We ran RPBE on the (101) surface of Ir2GaAs (space group Pmn21) and found that its RPBE adsorption energy of C is 2.58 eV.